Mo4As5P (No. 8) by DFT (r2SCAN) => formation enthalpy -0.35 eV atom⁻¹
aluminum indium antimonide (Al2InSb3) (No. 36) by DFT (r2SCAN) => formation enthalpy -0.24 eV atom⁻¹
K2PbGe2Se4 (No. 12) by MACE-MPA-0 (machine-learned potential) => formation enthalpy -0.66 eV atom⁻¹
Ag2CdP2S6 (No. 15), sheet, layer number N = 1 by r²SCAN+D3(BJ) => formation enthalpy -0.39 eV atom⁻¹
Ta2MoS5Se (No. 8) by r²SCAN+D3(BJ)-ATM => formation enthalpy -1.14 eV atom⁻¹
Zn3V2O8 (Cmce) by WC => formation enthalpy -2.07 eV atom⁻¹
ZrSnPtSe4S2 (No. 8) by rev-vdW-DF2 => formation enthalpy -0.74 eV atom⁻¹
InAl2B2As5 (No. 8) by DFT-PBEsol => formation enthalpy -0.05 eV atom⁻¹
ZrNbFe2AsP (No. 31) by MS0 (remark: doubtful: it includes the strain energy of another functional's geometry) => formation enthalpy -0.73 eV atom⁻¹
HfPt2S2Se4 (No. 12), sheet, layer number N = 1 by MS-PBEl (remark: doubtful: it includes the strain energy of another functional's geometry) => formation enthalpy -0.72 eV atom⁻¹
ScCoP (Pnma) by r²SCAN-L (remark: doubtful: it includes the strain energy of another functional's geometry) => formation enthalpy -1.11 eV atom⁻¹
intermetallic Sr3Cu2Ga7 (No. 12) by optB88-vdW (remark: doubtful: it includes the strain energy of another functional's geometry) => formation enthalpy -0.39 eV atom⁻¹
scandium bismuth telluride (Sc5BiTe4) (No. 71) by DFT-PBEsol => formation enthalpy -1.08 eV atom⁻¹
half-Heusler CaAuBi by DFT-PBEsol => formation enthalpy -0.74 eV atom⁻¹
TiCu3AgAl (Amm2) by LAK (remark: doubtful: it includes the strain energy of another functional's geometry) => formation enthalpy -0.03 eV atom⁻¹
titanium vanadium oxide (Ti3VO8) (No. 71) by hybrid DFT (HSE06) (remark: doubtful: it includes the strain energy of another functional's geometry) => formation enthalpy -3.07 eV atom⁻¹
silver germanide (Ag8Ge) (No. 139) by r²SCAN+SOC (remark: doubtful: it includes the strain energy of another functional's geometry) => formation enthalpy 0.06 eV atom⁻¹
SrLaCuSe3 (P21/m) by hybrid DFT (HSE06) => formation enthalpy -1.79 eV atom⁻¹
Ni6SnGeSe8 (No. 44) by SOGGA11 (remark: doubtful: it includes the strain energy of another functional's geometry) => formation enthalpy -0.15 eV atom⁻¹
MgSc5Ni6 (Immm) by PET-OMat-S (machine-learned potential) => formation enthalpy -0.45 eV atom⁻¹
PdAu2Al6 (Immm) by PET-MAD-S 1.6 (machine-learned potential) => formation enthalpy -0.53 eV atom⁻¹
intermetallic Mg6RhBi2 (No. 189) by DFT-PBEsol => formation enthalpy -0.29 eV atom⁻¹
Sn2PbTeO4Br2 (No. 38) by MACE-MPA-0 (machine-learned potential) => formation enthalpy -1.25 eV atom⁻¹
lanthanum nickel antimonide (La4Ni3Sb8) (No. 115) by PET-OMat-S (machine-learned potential) => formation enthalpy -0.79 eV atom⁻¹
francium bismuth antimonide (Fr9BiSb2) (No. 71) by PET-MAD-S 1.6 (machine-learned potential) => formation enthalpy -0.26 eV atom⁻¹
BeZnCuGaS4 (No. 82) by PET-MAD-S 1.6+D3(BJ) (machine-learned potential) => formation enthalpy -0.98 eV atom⁻¹
intermetallic Au8Ag2InSn (No. 12) by PET-MAD-S 1.6 (machine-learned potential) => formation enthalpy -0.05 eV atom⁻¹
intermetallic TaVAl6 (No. 123) by hybrid DFT (HSE06) (remark: doubtful: it includes the strain energy of another functional's geometry) => formation enthalpy -0.39 eV atom⁻¹
Al4Co4Ni4Cu3Ag (Immm) by DFT (r2SCAN) (remark: doubtful: it includes the strain energy of another functional's geometry) => formation enthalpy -0.16 eV atom⁻¹
titanium aluminum nitride (Ti3AlN) (No. 63) by DFT (LDA) (remark: doubtful: it includes the strain energy of another functional's geometry) => formation enthalpy -1.16 eV atom⁻¹
intermetallic Mo6CoRh (No. 200) by hybrid DFT (HSE06) (remark: doubtful: it includes the strain energy of another functional's geometry) => formation enthalpy 0.07 eV atom⁻¹
In7N2PAs4 (No. 44) by hybrid DFT (HSE06) => formation enthalpy -0.07 eV atom⁻¹